DFT results

crystal; space group; system; theory; remark; result; experiment
tetragonal hafnium ruthenium platinum silicide (HfRuPtSi2); I-4m2; -; DFT-r2SCAN; -; "elastic constant C33 383.4 GPa; elastic constant C44 77.39 GPa; Drude plasma energy (mean over directions) 5.037 eV; Drude plasma energy (in the basal plane) 4.404 eV; Drude plasma energy (along c) 6.110 eV; resistivity times mean free path, ρλ (mean over directions) 13.49 10⁻¹⁶ Ω m²"; -
body-centered cubic rubidium; -; -; DFT-PBE; -; "density of states within about 0.2 eV of the Fermi level 0.744 states/eV per atom; mean Fermi velocity 8.814 10⁵ m/s"; -
SiSn; P-6m2; -2.4% biaxial strain in the (0001) plane, other dimensions held; PET-OMat-S+D3(BJ) (machine-learned potential); -; "energy relative to the unstrained cell 15.29 meV/atom; mean in-plane stress, positive in tension -3.970 GPa"; -
rocksalt lead selenide; Fm-3m; uniaxial strain ε = -2% along [001]; WC; doubtful: the gap is so narrow that the bands may be crossed or inverted; calculated band gap 0.09 eV; unstrained PbSe (Fm-3m): band gap 0.28 eV (direct)
cubic lithium silver bromide (LiAg3Br4); Pm-3m; -; DFT-PBEsol; -; "longitudinal speed of sound in a polycrystal 3.228 km/s; transverse speed of sound in a polycrystal 1.401 km/s; elastic Debye temperature 166.9 K"; -
trigonal Au-Cu-In compound AuCuIn2; P-3m1; -; PET-MAD-S 1.6 (machine-learned potential); -; "shear modulus (Hill average) 12.32 GPa; Young's modulus (Hill average) 35.08 GPa; elastic constant C11 82.87 GPa; elastic constant C12 77.77 GPa; elastic constant C13 59.74 GPa; elastic constant C33 135.7 GPa"; -
ZnSiN2; R3m; +1.5% biaxial strain in the (11-20) plane; DFT-PBEsol; -; volume 10.6 Å³ per atom; -
rhombohedral CaCP2; R-3m; -; SevenNet-l3i5 (machine-learned potential); doubtful: it relaxed to a cell whose proportions differ from the given one's by over 8%; "shear modulus (Hill average) 7.81 GPa; Young's modulus (Hill average) 22.02 GPa; elastic constant C11 50.64 GPa; elastic constant C12 36.10 GPa; elastic constant C13 30.79 GPa; elastic constant C33 75.01 GPa"; -
TaP; P-6m2; -; PET-OMAD-S (machine-learned potential); -; energy of formation -1.01 eV per atom; -
trigonal Ag-Cu-Al compound Ag2CuAl; P3m1; -; DFT-PBEsol; -; energy of formation -0.02 eV per atom; -
CuPt-type In0.5Al0.5P; -; -; TPSS; -; hole mass (harmonic mean over directions) 0.264 m_e; -
cubic Na2O (sodium oxide); Fm-3m; -; DFT-r2SCAN; -; mean electron mass 0.37 electron masses; -